DFT results

r²SCAN+U+rVV10 predicts that Rb2PbNiBr6 (Fm-3m) has a spacing between the uppermost valence band and the next one of like spin of 0.41 eV.
r²SCAN gives Ag5Au6In (Immm) an imaginary dielectric function ε2 (interband only) at 3 eV of 6.0 and an imaginary dielectric function ε2 (interband only) at 5 eV of 4.2.
r²SCAN predicts that Y2CuAl (Fm-3m) has an imaginary dielectric function ε2 (interband only) at 3 eV of 12 and an imaginary dielectric function ε2 (interband only) at 5 eV of 5.5.
r²SCAN+U+rVV10 predicts that Tl2VI2Br4 (Immm) has an E_hull of 79 meV per atom, a crystal density of 5.94 g cm⁻³ and a formation energy E_f calculated with spin–orbit coupling (SOC) of -0.727 eV per atom.